Computed values

formula & space group & case & functional & result \\
\hline
rhombohedral ZnCd4Mg2S7 & #166 & -2% biaxial strain in the (0001) plane & PET-OMAD-S (machine-learned potential) & volume 18.1 Å³ per atom \\
monoclinic AlYIn2N4 & #8 & - & GW (G0W0@PBE) & computed smallest direct gap 1.426 eV \\
monoclinic Ge8SSe7 & #8 & - & rev-vdW-DF2 & volume 23.1 Å³ per atom \\
CuPt-ordered In2PAs & - & - & HSE & computed smallest direct gap 0.808 eV \\
orthorhombic Ni5Pt3CoFe3 & #47 & +1.5% shear strain between [001] and [100] & PET-OMat-S (machine-learned potential) & energy relative to the unstrained cell 1.264 meV/atom; shear stress 2.243 GPa \\
tetragonal SiGe5 & #119 & at 3 GPa & HSE06@PBE & computed band gap 0.91 eV \\
Mg2Zn3O5 & Cm & -0.5% biaxial strain in the (001) plane & r²SCAN & lattice constant a 10.62 Å; lattice constant b 3.216 Å; lattice constant c 7.897 Å; density 4.574 g/cm³; mean distance to the nearest neighbour 1.964 Å; shortest distance from Mg to its first shell of neighbours 1.955 Å \\
monoclinic PtWSe4 & #10 & at 1.5 GPa & optB88-vdW & volume 21.9 Å³ per atom \\